Formula & Space group & Theory & Enthalpy of formation [eV/atom] & experimental value \\
\hline
CuPd2F6 & P2_1/c & DFT-r2SCAN & -1.55 & - \\
rock-salt manganese sulfide & - & DFT-r2SCAN & -1.08 & formation enthalpy -51.2 kcal/mol (α, 298 K) \\
Gd2W2O9 & P2_1/c & DFT-r2SCAN & -2.98 & formation enthalpy -3795 kJ/mol, or -3.026 eV/atom (298 K) \\
mercury telluride (HgTe) & P4_2/mnm & r2SCAN+rVV10 & -0.10 & HgTe (F-43m): formation enthalpy -7.6 kcal/mol (298 K) \\
Mn2Ga6P & P3m1 & DFT-r2SCAN & -0.08 & - \\
Sr5VSb4 & P1 & DFT-r2SCAN & -1.08 & - \\
Ta2SiO7 & P2_1 & r2SCAN+rVV10 & -3.03 & - \\
Zn3O2 & C222_1 & DFT-r2SCAN & -1.27 & - \\